With DFT-PBEsol, we obtain for decohesion at a (0001) layer of zinc atoms substituting for cobalt in Co (space group P6_3/mmc, no. 194) (1 Zn per 4 primitive in-plane unit cells (planar density 4.78 × 10¹⁴ cm⁻²), electrically neutral cell, fracture plane between layers initially 1.98 Å apart) a traction (at a rigid opening of 0.25 Å) of 26.5 GPa, a traction (at a rigid opening of 0.45 Å) of 33.0 GPa, a traction (at a rigid opening of 0.53 Å) of 33.3 GPa, a traction (at a rigid opening of 0.65 Å) of 32.5 GPa, a traction (at a rigid opening of 0.9 Å) of 27.6 GPa and a traction (at a rigid opening of 1.4 Å) of 16.1 GPa.
With DFT (r2SCAN), we obtain for decohesion at a (111) layer of tin atoms substituting for copper in Cu (space group Fm-3m, no. 225) (1 Sn per 4 primitive in-plane unit cells (planar density 4.52 × 10¹⁴ cm⁻²), electrically neutral cell, fracture plane between layers initially 2.06 Å apart) a traction (at a rigid opening of 0.25 Å) of 14.3 GPa, a traction (at a rigid opening of 0.45 Å) of 16.5 GPa, a traction (at a rigid opening of 0.65 Å) of 15.5 GPa, a traction (at a rigid opening of 0.9 Å) of 12.8 GPa, a traction (at a rigid opening of 1.4 Å) of 7.50 GPa and a traction (at a rigid opening of 2.2 Å) of 2.37 GPa.
Calculations on decohesion at a (111) layer of beryllium atoms substituting for silicon in Si (space group Fd-3m, no. 227) (1 Be per 4 primitive in-plane unit cells (planar density 1.95 × 10¹⁴ cm⁻²), electrically neutral cell, fracture plane between layers initially 2.36 Å apart) with DFT (r2SCAN) yield a traction (at a rigid opening of 0.25 Å) of 15.9 GPa, a traction (at a rigid opening of 0.45 Å) of 20.0 GPa, a traction (at a rigid opening of 0.58 Å) of 20.6 GPa, a traction (at a rigid opening of 0.65 Å) of 20.5 GPa, a traction (at a rigid opening of 0.9 Å) of 18.7 GPa and a traction (at a rigid opening of 1.4 Å) of 12.3 GPa.
Calculations on decohesion at a (111) layer of vanadium atoms substituting for aluminum in Al (space group Fm-3m, no. 225) (1 V per 4 primitive in-plane unit cells (planar density 3.63 × 10¹⁴ cm⁻²), electrically neutral cell, fracture plane between layers initially 2.30 Å apart) with DFT (r2SCAN) yield a traction (at a rigid opening of 2.2 Å) of 2.73 GPa.